Compound & Symmetry & Case & Method & Remark & Result \\
\hline
MoNiP & P$\bar{6}$2m & - & DFT (r2SCAN) & - & energy of formation -0.58 eV per atom \\
R-3c Al2O3(01-12) on P3121 GeO2(10-11) & - & - & r2SCAN+rVV10 with HSE06 band edges & - & valence offset (film less substrate) 0.602 eV; conduction offset (film less substrate) 3.37 eV \\
cubic Ba$_3$SnO(110) on cubic HfB$_{12}$(100) & - & - & r2SCAN+rVV10 & - & work of separation 1.32 J/m²; shortest distance across 2.56 Å; contact potential -2.84 eV \\
hexagonal Ta$_2$AlC(0001) contact to cubic GaSb(110) & - & - & r2SCAN+rVV10 with HSE06 band edges & this method failed a lab check: a barrier's change between two metals on one substrate & electron barrier 0.201 eV; hole barrier 0.413 eV \\
TiNi$_9$Ge$_2$ & Cmmm & - & DFT (r2SCAN) & - & volume 11.1 Å³ per atom \\
Ce(001) coating on YF$_3$(010) (β-YF3 type) & - & - & r2SCAN+rVV10 with HSE06 band edges & - & electron barrier 2.51 eV \\
Fm-3m SrO(100) on Cmcm La3TaO7(001) & - & - & r2SCAN+rVV10 & - & work of separation 1.73 J/m²; shortest distance across 2.03 Å \\
PbHg$_3$CdZn$_4$Sn$_3$O$_{16}$ & P2 & (100) facet & DFT (r2SCAN) & - & surface energy 0.73 J/m² \\
cubic YB$_{12}$(110) on cubic SrO(100), lattice match 2 & - & - & r2SCAN+rVV10 & this method failed a lab check: work of separation & work of separation 1.48 J/m² \\
orthorhombic CaTi$_2$O$_4$(001) on orthorhombic Au$_2$O$_3$(100) & - & - & r2SCAN+rVV10 & - & shortest distance across 2.18 Å; interface dipole -3.92 eV \\
rock-salt KF(100) on a tetragonal WO$_3$(001) substrate & - & - & r2SCAN+rVV10 with HSE06 band edges & - & valence offset (film less substrate) 0.657 eV; conduction offset (film less substrate) 7.39 eV \\
hexagonal VP(10$\bar{1}$0) on cubic CaO(100) & - & - & r2SCAN+rVV10 & this method failed a lab check: work of separation & work of separation 0.454 J/m² \\